## CH3 adsorbed on amorphous HfO2 with 6.7 OH per nm², coverage 0.84 per nm², intact
ωB97M-V//r2SCAN+rVV10 results
remark: not checked against measurements; one small patch, and a learned potential made the glass
binding energy to the surface (negative if bound): -0.20 eV

## Si(110), with one H on each top Si atom, after adsorbing 9.6 H per nm², 1.25 nm² cell
r2SCAN+rVV10 results
remark: a rebuilt layer, which a real surface needn't reach
pre-modification mean Bader charge, lifted surface Si bonded to 1 added H: 0.67 e
mean Si–Si back-bond length before modification (intact bonds, lifted surface Si bonded to 1 added H): 2.344 Å
mean Si–Si back-bond length after modification (intact bonds, lifted surface Si bound to 1 added H): 2.341 Å

## amorphous InGaZnO_x (In/Ga/Zn molar ratio 2/1/1), O atom (bonded to 2 In and 1 Ga; 3.58 Å from the defect) at an O vacancy (charge +2; the missing O was bonded to 1 In, 1 Ga and 2 Zn; nearest metals Zn at 1.9 Å, Ga at 2.0 Å, In at 2.0 Å, Zn at 2.7 Å and Zn at 3.7 Å)
r²SCAN results
remark: not checked against measurements; a learned potential made the glass; includes a lasting rearrangement of the glass; without the cell's charged background, about 0.2 eV higher per unit of positive charge; with the core hole its sign may differ
initial-state O 1s binding energy relative to the average for oxygen in the defect-free film: -0.32 eV
initial-state ΔBE(O 1s) vs. the same atom without the defect: 0.21 eV

## amorphous InGaZnO_x (In/Ga/Zn molar ratio 1/1/2), O atom (bonded to 1 In, 1 Ga and 1 Zn; to 1 In, 1 Ga and 2 Zn without the defect; 1.77 Å from the defect) at interstitial H (charge +1; as a hydroxyl; nearest metals Ga at 2.4 Å, Zn at 2.5 Å, Zn at 2.6 Å, Zn at 2.8 Å and Ga at 2.9 Å)
r²SCAN results
remark: not checked against measurements; a learned potential made the glass; without the cell's charged background, about 0.2 eV higher per unit of positive charge; with the core hole its sign may differ
initial-state O 1s binding energy relative to the average for oxygen in the defect-free film: 0.24 eV
initial-state ΔBE(O 1s) vs. the same atom without the defect: 0.11 eV

## tetragonal (P42/nmc) HfO2 with Al on 6.25% of the cation sites and compensating vacancies on 1.56% of the O sites, with the dopants filling adjacent cation planes in turn, normal to the polar phase's b axis, stress-free, Hf30Al2O63 cell
r²SCAN results
remark: the same calculation in r2SCAN+rVV10 missed its lab check; the tetragonal cell is distorted, and is tetragonal only on average; the cell is held, and may deform if free; linear only in small fields
direction-averaged clamped-strain static permittivity: 37.6
lowest principal low-frequency permittivity at constant strain, electronic plus ionic: 20.7
intermediate principal clamped static permittivity ε^S: 40.1
maximum principal value of the clamped static dielectric tensor (constant strain): 51.9

## α-Ti (space group P6$_{3}$/mmc, #194), Ti-vacancy-assisted migration of Ti-site W, path: the lowest for long-range travel within one plane
PBEsol results
remark: a rival form or path lies close; this method missed its lab check
activation energy for migration under hydrostatic strain, volume change -1.5%: 0.486 eV
activation energy for migration under hydrostatic strain, volume change +1.5%: 0.529 eV
migration barrier E$_{m}$ (ε$_{biaxial}$ = -2%, (001) plane): 0.536 eV
migration barrier E$_{m}$ (ε$_{biaxial}$ = +2%, (001) plane): 0.474 eV
diffusion barrier for the most favourable orientation under uniaxial [100] loading, strain -1%: 0.474 eV
diffusion barrier for the most favourable orientation under uniaxial [100] loading, strain +1%: 0.499 eV

## amorphous InGaZnO$_{4}$ (a-InGaZnO$_{4}$), In atom (bonded to 4 O and 1 H; to 4 O without the defect; 1.81 Å from the defect) at an O vacancy holding one H (charge -1; as H on metal; the missing O was bonded to 3 In and 1 Ga; nearest metals In at 1.6 Å, In at 1.8 Å, In at 2.2 Å, Zn at 3.5 Å and Ga at 3.6 Å)
r²SCAN results
remark: such values missed their lab check, which had only other elements; a learned potential made the glass; metals trap two of the electrons, and in HSE06 such forms are almost never as stable as charge +1
¹¹⁵In nuclear quadrupole coupling constant (C_Q): -189 MHz
asymmetry η$_{Q}$ of the quadrupole coupling tensor: 0.25

## α-cristobalite SiO$_{2}$(101) surface with 4.9 single silanol groups per nm², C atom (in C16H41HfN4; bonded to 2 H, N and C; one of 8 alike) of reacted Hf(NEt2)4 (turned into C16H41HfN4 (with H from the slab, on O)), adsorption density 0.61 nm⁻²
HSE06 ΔSCF on r2SCAN+rVV10 geometries results
remark: its lab check passed, but had no case like this; other products may be lower
E$_{B}$(C 1s) (adsorbate-free surface E$_{vac}$ = 0, calibrated to one experimental line): 290.42 eV

## AlCl3/TiC(100), clean surface, adsorbed as the whole molecule, 0.82 per square nanometre
rev-vdW-DF2 results
remark: the same calculation in r2SCAN+rVV10 missed its lab check; counts from the monomer, though the vapour can be largely dimers
binding energy to the surface (negative if bound): -2.33 eV

## gas-phase dissociative attachment (e + Cu(NH$_{2}$)$_{2}$ → NH$_{2}$ + Cu(NH$_{2}$)⁻)
CCSD(T)//ωB97X-D3(BJ) results
remark: not checked against measurements
thermodynamic energy threshold E$_{thr}$ at 0 K: 1.95 eV

## gas-phase ligand-exchange reaction Ta(CH$_{3}$)$_{3}$Cl$_{2}$ + Si$_{2}$H$_{6}$ → TaH(CH$_{3}$)$_{2}$Cl$_{2}$ + CH$_{3}$SiH$_{2}$SiH$_{3}$
ωB97M-V//ωB97X-D3(BJ) results
remark: not checked against measurements
enthalpy change of the reaction at 298 K: -2.6 kJ mol⁻¹
Δ$_{r}$G(100 °C, 1 bar): -10.9 kJ mol⁻¹
Δ$_{r}$G(200 °C, 1 bar): -13.3 kJ mol⁻¹
Δ$_{r}$G(300 °C, 1 bar): -15.7 kJ mol⁻¹
Δ$_{r}$G(400 °C, 1 bar): -18.1 kJ mol⁻¹

## gas-phase reaction Y(NHMe)3 → Y(NHMe)2 + NHMe
PBE0-D3(BJ) results
reactant Y-N distance to the leaving group: 2.151 Å
Wiberg-Mayer bond order to the leaving group (total): 0.93
relaxed bond force constant k$_{relaxed}$ for the bond that dissociates: 226 N/m
net Bader charge on the leaving group in the reactant: -0.70 e
unrelaxed electronic dissociation energy: 369 kJ mol⁻¹

## hexagonal GaN, $\mathrm{Hg_{Ga}}$ defect, N$_{defect}$ = 1e20 cm^-3, charge state -1, free-carrier scattering omitted
HSE06 (partly with r2SCAN force constants) + T-matrix and Boltzmann transport results
remark: the same calculation in r2SCAN missed its lab check on dopants that give free carriers; the defect's scattering is probably a little low; from a small supercell, whose images affect the defect strongly
in-plane (⊥ c) lattice thermal conductivity at 300 K: 94.9 W/m·K
κ$_{L}$ ∥ c at 300 K: 91.8 W/m·K

## baddeleyite (ZrO$_{2}$), $\mathrm{Ir_{Zr}}$ defect, charge -1, atom: O with 1 Ir at 2.02 Å and 2 Zr at 2.04 to 2.09 Å, 2.0 Å from the defect
PBEsol ΔSCF on r2SCAN geometries results
remark: such values missed their lab check
ΔE$_{B}$(O 1s) relative to the same site in the perfect lattice: 0.23 eV
O 1s core-level shift with respect to the site-averaged pristine bulk value: 0.00 eV

## cubic BAs (space group F-43m, #216), O interstitial migration, path: the lowest for long-range travel, charge 0
PBEsol results
remark: not checked against measurements
E$_{mig}$: 2.13 eV
migration volume (positive if pressure raises the barrier): -2.0 Å³
dE_m/dε for in-plane biaxial strain, (001) plane (ε > 0 in tension, min. over orientations): -83 meV/%
strain derivative of the migration barrier for biaxial strain in the (001) plane (tensile positive), maximum over orientations: 243 meV/%
smallest signed change in migration barrier per unit tensile strain over all orientations, uniaxial stress along [110]: -41 meV/%
max. dE_m/dε over orientations (uniaxial stress ∥ [110], tensile ε > 0): 202 meV/%

## the aqueous cleavage of the Ga-O bond of Ga(OH)2(H2O)-OGa(OH)2(H2O) (a cluster model of Ga2O3) by H2SO4, 3 further explicit waters, etchant at 1 mol/L, its parts already together, a path on which the metal first binds the new group
r2SCAN-D4/SMD//B3LYP-D4 results
remark: this method missed its lab check; includes the metal's uptake of water; the metal may hold too few waters; forms with a further bridge, which can be much lower, were left out
ΔG of the reactant complex vs. separated reactants (25 °C): -47.9 kJ mol⁻¹
G$_{rel}$ of the 1st TS (forming Ga–O bond, 25 °C, zero at separated reactants): -26.9 kJ mol⁻¹
Gibbs energy with respect to the infinitely separated reactants of the intermediate with the bond intact and a new group other than water coordinated to the metal at 25 °C: -71.7 kJ mol⁻¹
ΔG‡(TS2) with respect to the separated reactants for Ga–O bond scission at 25 °C: -14.1 kJ mol⁻¹
relative free energy of the product complex (PC) at 25 °C, with the sum of the isolated reactants set to zero: -47.2 kJ mol⁻¹